Computed values

Electrons in SrGaAlSe4 (P4/nbm) was studied in r2SCAN + SOC, where its Seebeck coefficient (1e+18 cm⁻³ doping, 900 K) equals -518 μV K⁻¹, its Seebeck coefficient (1e+19 cm⁻³ doping, 900 K) equals -324 μV K⁻¹ and its Seebeck coefficient (1e+20 cm⁻³ doping, 900 K) equals -158 μV K⁻¹.

Within r2SCAN + SOC, electron transport in low-temperature monoclinic BaBiO3 (P21/c) (remark: The undoped crystal's own electrons and holes change the coefficient by 10 μV/K or more up to 10¹⁸ per cm³ at 300 K, up to 10¹⁹ at 600 K and up to 10²⁰ at 900 K, and the second set's often at heavier doping and lower temperature too. Those values hang on the gap, and on giving electrons and holes the same relaxation time. r2SCAN usually makes a gap too narrow. HSE06 gives these bands a gap of 0.60 eV) is found to have a Seebeck coefficient (1e+18 cm⁻³ doping, 900 K) of -58 μV K⁻¹, a Seebeck coefficient (1e+19 cm⁻³ doping, 900 K) of -88 μV K⁻¹, a Seebeck coefficient (1e+20 cm⁻³ doping, 900 K) of -169 μV K⁻¹ and a Seebeck coefficient (1e+21 cm⁻³ doping, 900 K) of -71 μV K⁻¹.

P-type transport in ordered Ga0.5Al0.5P (P-4m2) was studied in r2SCAN + SOC, where its Seebeck coefficient (1e+18 cm⁻³ doping, 900 K) equals 711 μV K⁻¹, its Seebeck coefficient (1e+19 cm⁻³ doping, 900 K) equals 513 μV K⁻¹, its Seebeck coefficient (1e+20 cm⁻³ doping, 900 K) equals 317 μV K⁻¹ and its Seebeck coefficient (1e+21 cm⁻³ doping, 900 K) equals 137 μV K⁻¹.

P-type transport in B-Ta2O5 (C2/c) was studied in r2SCAN + SOC, where its Seebeck coefficient (1e+18 cm⁻³ doping, 900 K) equals 817 μV K⁻¹, its Seebeck coefficient (1e+19 cm⁻³ doping, 900 K) equals 619 μV K⁻¹, its Seebeck coefficient (1e+20 cm⁻³ doping, 900 K) equals 421 μV K⁻¹ and its Seebeck coefficient (1e+21 cm⁻³ doping, 900 K) equals 227 μV K⁻¹.

P-type transport in Sr3Ga3Ge2SbO14 (P321) was studied in HSE06 + SOC (remark: The holes are so heavy that they may hop rather than move in bands, which the calculation assumes), where its Seebeck coefficient (1e+18 cm⁻³ doping, 900 K) equals 847 μV K⁻¹, its Seebeck coefficient (1e+19 cm⁻³ doping, 900 K) equals 649 μV K⁻¹, its Seebeck coefficient (1e+20 cm⁻³ doping, 900 K) equals 450 μV K⁻¹ and its Seebeck coefficient (1e+21 cm⁻³ doping, 900 K) equals 250 μV K⁻¹.

Within HSE06 + SOC, p-type transport in monoclinic SrAl2O4 (remark: The holes are so heavy that they may hop rather than move in bands, which the calculation assumes) is found to have a Seebeck coefficient (1e+18 cm⁻³ doping, 900 K) of 829 μV K⁻¹, a Seebeck coefficient (1e+19 cm⁻³ doping, 900 K) of 630 μV K⁻¹, a Seebeck coefficient (1e+20 cm⁻³ doping, 900 K) of 432 μV K⁻¹ and a Seebeck coefficient (1e+21 cm⁻³ doping, 900 K) of 238 μV K⁻¹.

Electron transport in CsSmS2 (R-3m) was studied in r2SCAN + SOC, where its Seebeck coefficient (1e+18 cm⁻³ doping, 900 K) equals -662 μV K⁻¹, its Seebeck coefficient (1e+19 cm⁻³ doping, 900 K) equals -464 μV K⁻¹, its Seebeck coefficient (1e+20 cm⁻³ doping, 900 K) equals -270 μV K⁻¹ and its Seebeck coefficient (1e+21 cm⁻³ doping, 900 K) equals -104 μV K⁻¹.

Within HSE06 + SOC, electron transport in Mg2(PO4)Cl (Pna21) is found to have a Seebeck coefficient (1e+18 cm⁻³ doping, 900 K) of -527 μV K⁻¹, a Seebeck coefficient (1e+19 cm⁻³ doping, 900 K) of -331 μV K⁻¹ and a Seebeck coefficient (1e+20 cm⁻³ doping, 900 K) of -150 μV K⁻¹.

Within r2SCAN + SOC, electron transport in Ag3TiF7 (R3m) is found to have a Seebeck coefficient (1e+18 cm⁻³ doping, 900 K) of -594 μV K⁻¹, a Seebeck coefficient (1e+19 cm⁻³ doping, 900 K) of -396 μV K⁻¹, a Seebeck coefficient (1e+20 cm⁻³ doping, 900 K) of -206 μV K⁻¹ and a Seebeck coefficient (1e+21 cm⁻³ doping, 900 K) of -63 μV K⁻¹.

Within HSE06 + SOC, p-type transport in SrZnPF (P4/nmm) is found to have a Seebeck coefficient (1e+18 cm⁻³ doping, 900 K) of 718 μV K⁻¹, a Seebeck coefficient (1e+19 cm⁻³ doping, 900 K) of 520 μV K⁻¹, a Seebeck coefficient (1e+20 cm⁻³ doping, 900 K) of 321 μV K⁻¹ and a Seebeck coefficient (1e+21 cm⁻³ doping, 900 K) of 123 μV K⁻¹.

Electrons in HoScO3 (Pnma) was studied in HSE, where its Seebeck coefficient (1e+18 cm⁻³ doping, 900 K) equals -865 μV K⁻¹, its Seebeck coefficient (1e+19 cm⁻³ doping, 900 K) equals -667 μV K⁻¹, its Seebeck coefficient (1e+20 cm⁻³ doping, 900 K) equals -469 μV K⁻¹ and its Seebeck coefficient (1e+21 cm⁻³ doping, 900 K) equals -271 μV K⁻¹.

Within HSE06 + SOC, electron transport in Hf3Ni4Sb4 (I-42m) is found to have a Seebeck coefficient (1e+18 cm⁻³ doping, 900 K) of -236 μV K⁻¹, a Seebeck coefficient (1e+19 cm⁻³ doping, 900 K) of -468 μV K⁻¹, a Seebeck coefficient (1e+20 cm⁻³ doping, 900 K) of -293 μV K⁻¹ and a Seebeck coefficient (1e+21 cm⁻³ doping, 900 K) of -124 μV K⁻¹.